First-principles data

Ir5Pt (Cmmm), (010) surface, 5.8 Å film
functional: DFT-PBEsol
density of states within about 0.2 eV of the Fermi level: 1.307 states/eV per atom

Sc5RuPd4 (P4/mmm), (110) facet, 9.1 Å thick
functional: r2SCAN+SOC
remark: doubtful
density of states within about 0.2 eV of the Fermi level: 0.565 states/eV per atom

Ni2AuIn2 (P4/mbm), (100) facet, 13.7 Å thick
functional: DFT-PBEsol
density of states within about 0.2 eV of the Fermi level: 0.551 states/eV per atom

LaY5As6 (C2/m), (010) facet, 6.2 Å thick
functional: DFT (r2SCAN)
density of states within about 0.2 eV of the Fermi level: 0.400 states/eV per atom

Rh2Ge (Pnma), (100) facet, 5.4 Å thick
functional: DFT-PBEsol
density of states within about 0.2 eV of the Fermi level: 0.927 states/eV per atom

HfPt7 (I4/mmm), (100) facet, 9.9 Å thick
functional: DFT (r2SCAN)
density of states within about 0.2 eV of the Fermi level: 0.811 states/eV per atom

CaAg2In (P63/mmc)
functional: WC
density of states within about 0.2 eV of the Fermi level: 0.427 states/eV per atom

Ti2Te (C2/m), (100) surface, 14.1 Å film
functional: DFT (r2SCAN)
density of states within about 0.2 eV of the Fermi level: 0.891 states/eV per atom

ZrAu2Al (Fm-3m), (110) surface, 7.0 Å film
functional: r2SCAN+SOC
density of states within about 0.2 eV of the Fermi level: 0.692 states/eV per atom

BaSrAu4 (P6/mmm)
functional: DFT-PBEsol
density of states within about 0.2 eV of the Fermi level: 0.332 states/eV per atom
shear modulus (Hill average): 20.28 GPa
Young's modulus (Hill average): 54.50 GPa
elastic constant C11: 114.2 GPa
elastic constant C12: 83.03 GPa
elastic constant C13: 34.18 GPa

Ti4MoNi (P4/mmm), (110) facet, 8.7 Å thick
functional: mBEEF
density of states within about 0.2 eV of the Fermi level: 1.271 states/eV per atom

Zr2AuB2 (Cmmm)
functional: optB88-vdW
density of states within about 0.2 eV of the Fermi level: 0.520 states/eV per atom

Ti3Ga (Pmmn), (100) facet, 9.2 Å thick
functional: DFT (r2SCAN)
density of states within about 0.2 eV of the Fermi level: 1.076 states/eV per atom

Co3PdNi3 (I4mm), (100) surface, 5.0 Å film
functional: DFT-PBEsol
density of states within about 0.2 eV of the Fermi level: 1.342 states/eV per atom
spin polarisation near the Fermi level: -76.19 %
largest spin moment on one atom: 1.944 μB

PdAg3 (P63/mmc)
functional: hybrid DFT (HSE06)
density of states within about 0.2 eV of the Fermi level: 0.234 states/eV per atom

ScRhPtIn (I-4m2), (100) facet, 12.8 Å thick
functional: optB88-vdW
density of states within about 0.2 eV of the Fermi level: 0.440 states/eV per atom